When tetragonal AcOCl (actinium oxychloride) in P4/nmm, tetragonal is calculated with r2SCAN meta-GGA, the in-plane (ab) electron effective mass is 0.46 mₑ and the me* along c is 0.76 mₑ.
When trigonal Nb3Co8Pt in P3m1, trigonal is calculated with r2SCAN meta-GGA, the mean net atomic charge of Nb from Bader analysis is 1.05 e, the mean net atomic charge of Co from Bader analysis is -0.26 e and the mean net atomic charge of Pt from Bader analysis is -1.05 e.
We ran HSE06 hybrid DFT on triclinic C14H16CoN6O4S2 in P-1, triclinic and found that its calculated smallest direct gap is 3.71 eV.
We ran r2SCAN meta-GGA on orthorhombic Zr3CBi in Cmmm, orthorhombic and found that its absorptive part of the interband relative permittivity at 0.5 eV is 52, its absorptive part of the interband relative permittivity at 0.75 eV is 31, its absorptive part of the interband relative permittivity at 1 eV is 26, its absorptive part of the interband relative permittivity at 1.25 eV is 24, its absorptive part of the interband relative permittivity at 1.5 eV is 22 and its absorptive part of the interband relative permittivity at 2 eV is 16.
We ran r2SCAN meta-GGA on Ca3InO in P63/mmc and found that its perceptual lightness L* is 77, its a* value is -5, its b* (CIELAB color) is 7 and its chroma (C*ab) is 8.
When C10H12BrNO4 in P-1 is calculated with r2SCAN+rVV10, the mh* at 16° from [101] is 10 mₑ, the effective mass of holes at 18° to the b-axis is 17 mₑ and the mh* at 17° from [1−1−1] is 21 mₑ.
When rhombohedral BiSn3Te4 in R-3m, rhombohedral is calculated with r2SCAN+rVV10, the n(Sn 5p) per atom summed over filled states is 2.0, the n(Te 5s) per atom summed over filled states is 1.8, the tellurium 5s band centre (filled states only, Fermi level at zero) is -11.99 eV, the n(Te 5p) per atom summed over filled states is 4.3 and the tellurium 5p band centre (filled states only, Fermi level at zero) is -3.56 eV.
When tetragonal Sr2AgAl7 in P4mm, tetragonal is calculated with r2SCAN meta-GGA, the plasma frequency is 3.97 eV, the square root of the mean-square Fermi velocity is 7.64 ×10⁵ m/s, the figure of merit ρ0λ is 25.5 ×10⁻¹⁶ Ω m², the minimum plasma frequency is 1.35 eV, the ωp,max is 4.77 eV and the ρλ product along the best axis is 18.0 ×10⁻¹⁶ Ω m².
We ran r2SCAN meta-GGA on BaTa2Nb2O6 in P4/mmm and found that its dip position in the reflection spectrum is 420 nm and its reflectance at the dip is 32 %.
When hexagonal Y3PtAgAuIn3 in P-6, hexagonal is calculated with r2SCAN meta-GGA, the absorptive part of the interband relative permittivity at 0.5 eV is 19, the absorptive part of the interband relative permittivity at 0.75 eV is 14, the absorptive part of the interband relative permittivity at 1 eV is 35, the absorptive part of the interband relative permittivity at 1.25 eV is 41, the absorptive part of the interband relative permittivity at 1.5 eV is 30 and the absorptive part of the interband relative permittivity at 2 eV is 22.
We ran r2SCAN+rVV10 on triclinic KAgAuBr6 in P1, triclinic and found that its magnitude of the spin contribution to the silver magnetic moment in the presence of SOC is 0.28 Bohr magnetons and its total spin moment M_spin with spin–orbit coupling (SOC) is 0.99 μB per formula unit.
When UCl3·7H2O in P-1 is calculated with r2SCAN+rVV10, the n(U 6d) per atom summed over filled states is 1.1, the DOS-weighted average of E − E_VBM over occupied U 6d states is -7.13 eV, the n(U 5f) per atom summed over filled states is 3.2, the DOS-weighted average of E − E_VBM over occupied U 5f states is -0.07 eV, the n(O 2p) per atom summed over filled states is 4.9 and the DOS-weighted average of E − E_VBM over occupied O 2p states is -7.99 eV.